First-principles data

- K2MnI5Br in I4mm: DFT (r2SCAN) calculated band gap E_g 0.00 eV
- BaZnGa3 in I4mm: DFT (r2SCAN) theoretical density 6.189 g/cc, average distance from each atom to its closest neighbor 2.795 Å, a 4.483 Å, lattice parameter c 11.00 Å, mean distance between the Ga site and its first-shell neighbors 2.664 Å
- AlPSe4 in I-4: DFT (PBEsol) directional harmonic mean hole mass ⟨1/m_h*⟩⁻¹ 0.685 m₀, shear modulus (VRH average) 13.96 GPa, VRH Young's modulus 34.47 GPa, elastic constant C11 38.81 GPa, elastic constant C12 2.65 GPa
- PbCu2O3 in Cmmm: DFT (r2SCAN) formation energy from the elements -0.78 eV atom⁻¹
- SrRh2As2 in P3221, on the lattice of SrRh2P2: hybrid DFT (HSE06) calculated band gap E_g 0.26 eV
- Ga6SbAs5 in Cm: DFT (r2SCAN) average volume per atom 24.0 Å³/atom
- SmOsGe3 in I4mm: DFT (r2SCAN) formation energy from the elements -0.46 eV atom⁻¹
- CoPt2Al4 in R-3m: DFT (PBEsol) compression modulus 171 GPa